Simulation summary

Ni₅Pt₃ in Cmmm by r²SCAN → abs(m_spin) on Ni (SOC) 0.93 μB, abs(m_spin) on Pt (SOC) 0.38 μB, net μ_spin (SOC) 5.39 μB per formula unit
Ba₂Li₂NpS₅ in C2/m by r²SCAN → abs(m_spin) on Np (SOC) 2.77 μB
Na2PuZr2Se6 in C2/m by r2SCAN+rVV10 → abs(m_spin) on Pu (SOC) 4.70 μB, abs(m_spin) on Zr (SOC) 0.22 μB
Co₂F₇Fr₃ in I4/mmm by r2SCAN+U → abs(m_spin) on Co (SOC) 2.61 μB
Bi6Ti3RuO18 in P1 by r²SCAN → abs(m_spin) on Ru (SOC) 1.00 μB, net μ_spin (SOC) 1.99 μB per formula unit
HfNbMnFe in P4mm by r²SCAN → abs(m_spin) on Nb (SOC) 0.19 μB, abs(m_spin) on Fe (SOC) 1.20 μB
Fe4SnSb12 in Im-3 by r²SCAN → abs(m_spin) on Fe (SOC) 1.74 μB
CeO₁₀U₄ in I4/mmm by r2SCAN+U → abs(m_spin) on Ce (SOC) 0.54 μB, abs(m_spin) on U (SOC) 1.50 μB, net μ_spin (SOC) 7.47 μB per formula unit
FeNiAu in Imm2 by r²SCAN → abs(m_spin) on Fe (SOC) 3.24 μB, abs(m_spin) on Ni (SOC) 0.74 μB, net μ_spin (SOC) 3.90 μB per formula unit
MnPd₅Pt₆ in Immm by r²SCAN → abs(m_spin) on Mn (SOC) 4.07 μB, abs(m_spin) on Pt (SOC) 0.08 μB
Bi₂NiO₆ in P4₂/mnm by r2SCAN+U → abs(m_spin) on Ni (SOC) 1.68 μB
AuCoNa₂O₄ in Amm2 by r2SCAN+U → abs(m_spin) on Co (SOC) 1.69 μB